Formula & Space group & System & Theory & Remark & Result \\
\hline
α-quartz SiO2 & P3221 & B on Si's site next to interstitial Li, charge 0, C1 but nearly C2 symmetry, local vibrational mode: the highest of 4, mostly of atoms other than the defect's B, in a phonon gap & DFT (r2SCAN) & - & kinetic energy distribution (KED) fraction for the more strongly contributing of 2 O atoms located 1.52 Å from the defect B 0.26; KE(O)/KE(mode) for O at 1.52 Å from defect B (lower ratio of 2 such atoms) 0.25; kinetic energy distribution (KED) fraction for the more strongly contributing of 2 O atoms located 1.44 Å from the defect B 0.09; modal KE fraction (nearby Si, maximum of 4 values) 0.09; normalized kinetic energy distribution (KED) weight of the Si atom contributing 2nd most to the mode out of 4 nearby 0.09; KE(O)/KE(mode) for O at 1.44 Å from defect B (lower ratio of 2 such atoms) 0.07 \\
amorphous InGaZnO4 of low density (5.53 g/cm³) & - & O atom (bonded to 1 In, 1 Ga and 1 Zn; 2.73 Å from the defect) at an O vacancy holding one H (charge +1; as H on metal; the missing O was bonded to 3 In and 1 Ga; nearest metals Ga at 1.9 Å, In at 2.2 Å, In at 2.4 Å, In at 2.6 Å and Zn at 3.3 Å) & DFT (r2SCAN) & not checked against measurements; a learned potential made the glass; includes a lasting rearrangement of the glass; without the cell's charged background, about 0.2 eV higher per unit of positive charge; with the core hole its sign may differ & initial-state O 1s core-level shift (CLS) from the mean O binding energy in the defect-free film -0.30 eV; O 1s binding energy shift in the initial-state approximation, relative to the same atom without the defect 0.13 eV \\
Si (silicon) & Fd-3m & ordered alloy formed by replacing 1 out of every 32 Si atoms with Ge, charge-neutral Si31Ge cell with I-43m symmetry, sheared on the (111) plane in the [11-2] direction, remaining stresses relaxed to zero & DFT (r2SCAN) & - & strain along the plane normal under 35% shear -1.0 %; strain along the plane normal under 38.5% shear -1.6 %; strain along the plane normal under 42% shear -1.9 % \\
Ru(0001) (clean surface) & - & reaction HfCl4 → HfCl4* (between the inhibitors) at a full inhibitor layer of ethanol (bound by EtOH → C2H5O* + ½ H2; 5.7 per nm²), simulation cell cross-section 1.57 nm² & optB88-vdW//r2SCAN+rVV10 & not checked against measurements; the inhibitors move aside, over an unknown barrier & reaction energy with the products still adsorbed, referenced to the separated reactants -1.71 eV \\
AlEt3 adsorbed on Mo(110), with half a layer of O in threefold hollows (2×1) & - & coverage 0.89 per nm², intact & rev-vdW-DF2 & at best metastable, as a reacted form is lower in r2SCAN+rVV10 & shortest bond length between an Al atom of the adsorbate and an O atom of the surface 1.88 angstrom \\
AlCl3 on fluorinated monoclinic HfO2(001) with F_br at 7.6 nm⁻² & - & adsorbed as the whole molecule, 0.95 per square nanometre & RPA@PBEsol//r2SCAN+rVV10 & not checked against measurements; one of several forms of this termination; counts from the monomer, though the vapour can be largely dimers; the surface is metastable, as it has a lower form & adsorption energy, defined as E(adsorbate/surface) − E(surface) − E(free adsorbate) -2.16 eV \\
monoclinic gallium oxide & - & arsenic atom occupying an oxygen lattice site, O site, CN = 3 (Ga), d_avg = 1.91 Å, M = 0 μB (q = +1), 1 μB (q = 0), metastable at q = +1 & HISS & a lower electronic state was found; one charge is never the lowest (negative U); one vibration describes it poorly; from an extrapolated curve; such barriers missed their lab check, and real ones can be far lower & classical barrier for electron capture at charge state +1 (configuration-coordinate diagram) 0.08 eV; Marcus electron-capture barrier, q = +1 0.01 eV \\